Computed values

compound & system & method & remark & result \\
\hline
loss of one O atom from adsorbed MoO$_2$I$_2$ to the Mo(110) surface, leaving MoOI$_2$* and O*, at an iodine precoverage of 5.3 atoms per nm² & simulation cell of 1.12 nm² in the surface plane & RPBE//rev-vdW-DF2 & the barrier may be too high, as the path starts above the reactants' lowest state; the layer rearranges into a higher form than its reference, and a lower one may exist & E$_a$,app (from the gas-phase reactant) 0.65 eV; change in transition-state energy from the clean surface, with both energies relative to the gas 4.28 eV \\
reaction SiH$_2$Cl$_2$* → SiHCl$_2$* + H* on Si-terminated NbSi$_2$(10$\bar{1}$2) precovered with 7.8 CH$_3$O per nm² & simulation cell of 1.53 nm² in the surface plane & RPBE//rev-vdW-DF2 & the saddle has no imaginary mode on a rigid slab; the surface itself rearranges; the layer rearranges into a higher form than its reference, and a lower one may exist & E$_a$,app (from the gas-phase reactant) 2.90 eV \\
*HCHO → *HCO + *H on CH$_2$CHCHCH$_2$*-precovered Ru(0001), 2.0 CH$_2$CHCHCH$_2$* nm⁻² & simulation cell of 1.02 nm² in the surface plane & rev-vdW-DF2 & this method missed its lab check on clean surfaces' barriers; any barrier to entering the layer is left out & E$_a$,app (from the gas-phase reactant) -1.27 eV \\
WOCl$_4$(ads) → WOCl$_3$(ads) + Cl(ads) on WSi$_2$(112) (tetragonal, Si termination, O precoverage 12.1 nm⁻²) & simulation cell of 1.24 nm² in the surface plane & rev-vdW-DF2 & this method missed its lab check on clean surfaces' barriers; the barrier may be far too high, as the path may not begin at the reactant's lowest pose; the surface itself rearranges; the layer rearranges into a higher form than its reference, and a lower one may exist; may include a further rebuilding of the surface; a lower path, on which other bonds change too, may exist & E$_a$,app (from the gas-phase reactant) 0.23 eV \\
the reaction AlH(CH3)2* → AlH(CH3)* + CH3* on Al-terminated Al3Ta(110) precovered with 8.6 CH3 per nm² & 1.4 nm² cell & r2SCAN+rVV10//rev-vdW-DF2 & the same calculation in rev-vdW-DF2 missed its lab check on clean surfaces' barriers; the layer has a lower arrangement that the search missed; the surface itself rearranges; the layer rearranges into a higher form than its reference, and a lower one may exist; any barrier to entering the layer is left out; only an estimate, as no saddle converged; a reactant or product has no intact minimum & E$_a$,app (from the gas-phase reactant) -0.13 eV \\
reaction Al(C2H5)2(Cp)* → Al(C2H5)(Cp)* + C$_2$H$_5$* on Al/Ru-terminated RuAl(110) & - & rev-vdW-DF2 & this method missed its lab check & E$_a$,app (from the gas-phase reactant) -3.15 eV \\
reaction NiCp(NO)* → Ni(Cp)* + NO* on Ni/Si-terminated NiSi(111) precovered with 2.6 N(CH3)2 per nm² & simulation cell of 1.16 nm² in the surface plane & r2SCAN+rVV10//rev-vdW-DF2 & the same calculation in rev-vdW-DF2 missed its lab check on clean surfaces' barriers; the layer rearranges into a higher form than its reference, and a lower one may exist & E$_a$,app (from the gas-phase reactant) -1.76 eV; change in transition-state energy from the clean surface, with both energies relative to the gas 1.14 eV \\
H$_2$O$_2$* → 2 OH* on CO-precovered Rh(111) (9.9 CO/nm²) & simulation cell of 1.01 nm² in the surface plane & rev-vdW-DF2 & this method missed its lab check on clean surfaces' barriers; any barrier to entering the layer is left out & E$_a$,app (from the gas-phase reactant) -0.53 eV \\
surface reaction SiI$_3$N(C(CH$_3$)(NCH$_3$))(CH$_3$)(ads) → Me-amd(ads) + SiI$_3$(ads) on CoSi$_2$(110) (Co/Si termination) & Me-amd: N,N'-dimethylacetamidinate & RPBE//rev-vdW-DF2 & the saddle is mainly another motion than the bond's breaking; further bonds break past the saddle; the top lies below the separated reactants or products & E$_a$,app (from the gas-phase reactant) 1.29 eV \\
H$_2$O$_2$(ads) → OOH(ads) + H(ads) on acetylacetonate-covered Ir(111) (3.1 ligands/nm²) & 1.61 nm² cell, acac: acetylacetonate & optB88-vdW//rev-vdW-DF2 & the same calculation in rev-vdW-DF2 missed its lab check on clean surfaces' barriers; the layer has a lower arrangement that the search missed; the search may have missed a lower arrangement of the layer; any barrier to entering the layer is left out & E$_a$,app (from the gas-phase reactant) 0.02 eV \\